DFT results

## LiCuF4 (lithium copper fluoride) [C2/m, no. 12]
r²SCAN results
mh* (4° from c): 1.5 m₀
m*h,b: 12 m₀
hole effective mass mh* at 4° from the (100) normal: 34 m₀

## BaHTe [R3m, no. 160]
r2SCAN+rVV10 results
hole effective mass in the ab plane: 2.1 m₀
hole effective mass along c: 0.31 m₀

## Cs2KTiBr6 (cesium potassium titanium bromide) [Immm, no. 71]
r2SCAN+U+rVV10 results
hole effective mass along c: 4.1 m₀
mh* along a: 4.5 m₀
m*h,b: 8.3 m₀

## Rb4YAc3O8 [R-3m]
r²SCAN results
hole effective mass in the ab plane: 1.2 m₀
hole effective mass along c: 2.9 m₀

## Cs2RhO3 (cesium rhodium oxide) [Cmcm, no. 63]
r2SCAN+rVV10 results
hole effective mass along c: 13 m₀
m*h,b: 48 m₀

## In4S3 (indium sulfide) [Pnnm, no. 58]
r2SCAN+rVV10 results
m*h,b: 0.18 m₀
mh* along a: 0.45 m₀
hole effective mass along c: 1.7 m₀

## C12H13ClN2O4 [P21, no. 4]
r2SCAN+rVV10 results
effective hole mass along a direction 3° from the a axis: 1.3 m₀
hole effective mass at 3 degrees from the direction perpendicular to the ab plane: 11 m₀

## Na5CaTaP4 [Cc]
r²SCAN results
hole effective mass at 7 degrees from the direction perpendicular to the ab plane: 1.9 m₀
m*h,b: 6.3 m₀
effective hole mass along a direction 7° from the a axis: 12 m₀

## CaHoCuSe3 (calcium holmium copper selenide) [Cmcm, no. 63]
r²SCAN results
hole effective mass along c: 0.55 m₀
mh* along a: 0.94 m₀
m*h,b: 2.1 m₀

## K4Tm3ScSe8 (potassium thulium scandium selenide) [R-3m, no. 166]
r2SCAN+rVV10 results
hole effective mass in the ab plane: 0.47 m₀
hole effective mass along c: 3.2 m₀

## PO2 [P21/m, no. 11]
r2SCAN+rVV10 results
m*h,b: 0.71 m₀
hole effective mass at 17 degrees from the direction perpendicular to the ab plane: 1.4 m₀
effective hole mass along a direction 17° from the a axis: 2.4 m₀

## NaMn2CrCl8 (sodium manganese chromium chloride) [P2/m, no. 10]
r2SCAN+U results
m*h,b: 0.96 m₀
effective mass of holes at an angle of 7° to [10−1]: 8.1 m₀

## NaHgMnCl6 (sodium mercury manganese chloride) [C2/c, no. 15]
r2SCAN+U+rVV10 results
effective mass of holes at an angle of 5° to [101]: 14 m₀
m*h,b: 21 m₀
effective hole mass along a direction 22° from the a axis: 23 m₀

## CaNb2N4 (calcium niobium nitride) [Cmcm, no. 63]
r²SCAN results
mh* along a: 0.42 m₀
hole effective mass along c: 0.51 m₀
m*h,b: 0.91 m₀

## Ni5(TeO3)4Cl2 [C2/c, no. 15]
r2SCAN+U+rVV10 results
m*h,b: 3.4 m₀
hole effective mass at 2 degrees from the direction perpendicular to the ab plane: 24 m₀

## As2O3 [C2, no. 5]
r2SCAN+rVV10 results
m*h,b: 0.85 m₀
effective mass of holes in the [10−1] direction: 1.1 m₀
hole effective mass at 21 degrees from the direction perpendicular to the ab plane: 4.9 m₀

## CaSb2F8 [C2/m, no. 12]
r2SCAN+rVV10 results
hole effective mass mh* at 4° from the (100) normal: 2.8 m₀
m*h,b: 3.4 m₀
mh* (4° from c): 9.0 m₀

## Cu3(SeO3)2Br2 [C2/m, no. 12]
r2SCAN+rVV10 results
effective mass of holes at an angle of 9° to [101]: 1.5 m₀
m*h,b: 6.3 m₀
effective mass of holes at an angle of 16° to [10−1]: 13 m₀

## RbMgInCl6 (rubidium magnesium indium chloride) [P312, no. 149]
r2SCAN+rVV10 results
hole effective mass in the ab plane: 4.7 m₀
hole effective mass along c: 40 m₀

## C8H6O4 [P-1, no. 2]
r2SCAN+rVV10 results
mh* (5° from c): 3.1 m₀
effective hole mass along a direction 14° from the a axis: 20 m₀
effective mass of holes at 7° to the ac-plane normal: 27 m₀

## RbMg3CdSb3 (rubidium magnesium cadmium antimonide) [Pmm2, no. 25]
r2SCAN+rVV10 results
hole effective mass along c: 0.40 m₀
mh* along a: 1.0 m₀
m*h,b: 1.1 m₀

## CoV3(PO4)6 [P1, no. 1]
r2SCAN+U results
hole effective mass at 3 degrees from the direction perpendicular to the ab plane: 4.6 m₀
effective hole mass along a direction 29° from the a axis: 22 m₀
effective hole mass along a direction 3 degrees from the crystallographic b axis: 24 m₀

## BaMgB2O5 [P21/c]
r²SCAN results
m*h,b: 4.8 m₀
hole effective mass at 4 degrees from the direction perpendicular to the ab plane: 16 m₀
effective hole mass along a direction 4° from the a axis: 38 m₀

## RhSbSe [Pca21, no. 29]
r²SCAN results
m*h,b: 0.34 m₀
mh* along a: 0.45 m₀
hole effective mass along c: 0.59 m₀